Calculated properties

We ran HSE06 on Ga on Sb's site next to Ga on Sb's site in zinc-blende GaSb (F-43m) (in its lowest form at each charge) (remark: not checked against measurements) and found that its change in formation energy at a hydrostatic volume change of +1.5% (charge -2, Fermi level at the valence band top) is 44 meV, its change in formation energy at +2% biaxial strain in the (001) plane in the most favourable orientation (charge -2, Fermi level at the valence band top) is -279 meV and its change in formation energy at +1% strain under uniaxial stress along [110] in the most favourable orientation (charge -2, Fermi level at the valence band top) is -72 meV.
We ran HSE06 on substitutional Zn on the Al site in rhombohedral LAO (lowest-energy configuration for each charge state) (remark: rough, as the host's stress is far from linear; the supercell may bias an open shell's anisotropy; not checked against measurements) and found that its change in formation energy at a hydrostatic volume change of +1.5% (charge 0) is -173 meV, its change in formation energy at +2% biaxial strain in the (001) plane (charge 0) is -487 meV, its change in formation energy at -1% strain under uniaxial stress along [100] in the most favourable orientation (charge 0) is 35 meV and its change in formation energy at +1% strain under uniaxial stress along [100] in the most favourable orientation (charge 0) is -48 meV.